Formula  Space group  System  Method  Remark  Result  lab value
Cl$_2$Re$_3$Te$_4$Tl  P$\bar{1}$, no. 2  -  r2SCAN+rVV10  -  density 8.49 g/cm³; energy above competing phases -2 meV/atom; cohesive energy 4.40 eV/atom  -
CuFeO$_5$P  Pnma, no. 62  -  DFT-r2SCAN  -  largest atomic moment 3.77 μB; magnetisation 0.00 T; lead of parallel spins over the best other order -23 meV per magnetic atom  -
B$_6$TaTiV  R3m, no. 160  -  DFT-PBE  -  shear modulus 238.4 GPa; Young's modulus 557 GPa  -
LuO$_2$Tl  R$\bar{3}$m, no. 166  -  r2SCAN+rVV10, harmonic  -  lowest optical phonon at Γ (negative if imaginary) by r2SCAN 34 cm⁻¹; highest phonon at Γ without the LO shift by r2SCAN 548 cm⁻¹; lowest phonon among the waves that double the cell (negative if imaginary) by r2SCAN 13 cm⁻¹; most imaginary phonon (negative, or 0 if there is none) by r2SCAN 0 cm⁻¹; top of the phonon spectrum by r2SCAN 626 cm⁻¹; mean phonon frequency by r2SCAN 240 cm⁻¹  -
ordered GdCu$_2$Ge$_{0.5}$Si$_{1.5}$  P4mm, no. 99  -  r2SCAN+rVV10  -  volume 15.9 Å³ per atom  -
Cs$_2$GaNaP$_2$  Ibam, no. 72  -  r2SCAN+rVV10  -  shear modulus 16 GPa; Young's modulus 39 GPa  -
CrCuSe$_2$  P6$_3$mc, no. 186  -  DFT-r2SCAN  -  energy of formation -0.58 eV per atom  -
BaIr$_5$P$_2$V  P4/mmm, no. 123  -  DFT-PBE  -  density 12.89 g/cm³; energy above competing phases 97 meV/atom; cohesive energy 6.27 eV/atom; states at Fermi level 0.39 per eV per atom  -
LuPaPt$_2$  Fm$\bar{3}$m, no. 225  -  DFT-r2SCAN  the magnetic order is undecided  net moment 0.14 μB per atom  -
C$_2$MoZr  P6$_3$/mmc, no. 194  -  DFT-r2SCAN  -  density 7.68 g/cm³; energy above competing phases -8 meV/atom; cohesive energy 7.23 eV/atom; states at Fermi level 0.03 per eV per atom  -
As$_2$Ba$_2$Ge  P2$_1$/c, no. 14  -  r2SCAN+rVV10  -  net moment 0.00 μB per atom  -
Bi2Zn3Te6  P31m  -  r2SCAN+D4  -  density 6.53 g/cm³; energy above competing phases 70 meV/atom  -
Cr$_2$N$_3$Nb  Immm, no. 71  -  DFT-r2SCAN  -  density 6.90 g/cm³; energy above competing phases 113 meV/atom; cohesive energy 5.54 eV/atom; states at Fermi level 0.29 per eV per atom  -
AgAl$_3$Ce  I4mm, no. 107  -  DFT-r2SCAN  -  energy of formation -0.42 eV per atom  -
CaCoO$_6$Tc$_2$  Pc, no. 7  -  r2SCAN+U  -  density 5.89 g/cm³; energy above competing phases 51 meV/atom  -
Fe$_6$P$_2$Si  P$\bar{6}$2m, no. 189  -  DFT-PBE  -  energy of formation -0.39 eV per atom  -
Ho$_2$O$_6$Sr$_3$  R$\bar{3}$c, no. 167  -  DFT-HSE06  -  energy of formation -3.10 eV per atom  -
LiRhO2  Fd-3m  -  DFT-HSE06  -  calculated least direct gap 3.39 eV  -
CsAs4O6Cl  R3m  -  r2SCAN+rVV10  -  volume 20.3 Å³ per atom  -
GeLiY  P$\bar{6}$2m, no. 189  spin-restricted  DFT-r2SCAN  -  shear modulus 52 GPa; Young's modulus 122 GPa  -
PtSSn  Pca2$_1$, no. 29  -  DFT-r2SCAN  -  density 9.82 g/cm³; energy above competing phases -106 meV/atom; cohesive energy 4.63 eV/atom  PtSSn (orthorhombic): density 10.06 g/cm³ (X-ray density)
Cl$_6$TiW  C2, no. 5  -  r2SCAN+U  -  largest atomic moment 1.91 μB; magnetisation 0.00 T  -
AlCdGaTe$_4$  C222$_1$, no. 20  -  DFT-HSE06  -  calculated band gap 1.54 eV  -
CaCoH$_3$  Pm$\bar{3}$m, no. 221  spin-restricted  DFT-r2SCAN  -  volume 8.4 Å³ per atom  -
EuH$_4$Tc$_5$  Cmmm, no. 65  -  DFT-r2SCAN  -  bulk modulus 177 GPa  -
LiPd$_2$ScTe$_2$  P$\bar{4}$m2, no. 115  -  DFT-r2SCAN  -  energy of formation -1.00 eV per atom  -
Al$_2$CaO$_4$  Cmcm, no. 63  -  DFT-HSE06  -  calculated least direct gap 6.27 eV  -
ordered Mg$_{0.5}$Zn$_{0.5}$Be$_2$N$_2$  R3m, no. 160  -  HSEsol  -  calculated least direct gap 3.90 eV; density 3.72 g/cm³; energy above competing phases 105 meV/atom  -
NiAs-type CrSb  -  -  DFT-PBE  -  density 7.11 g/cm³; energy above competing phases 55 meV/atom; cohesive energy 3.35 eV/atom; states at Fermi level 0.38 per eV per atom  density 7.11 g/cm³
Cu$_2$ZnZr  Fm$\bar{3}$m, no. 225  -  DFT-PBE  -  shear modulus 44 GPa; Young's modulus 117 GPa  -
GeLuPt  Pnma, no. 62  wavelength: 633, thickness: 10  DFT-r2SCAN  -  least plasma energy over polarisations 3.75 eV; reflectance at 633 nm 42 %; plasmonic quality −ε1/ε2 at 633 nm 0.00; lightness L* 72; redness a* -2; yellowness b* 3  -
L10 CoNi  P4/mmm  -  DFT-PBE  -  net moment 1.18 μB per atom  Co0.5Ni0.5 (alloy, Fm-3m): saturation moment per atom 1.14 μB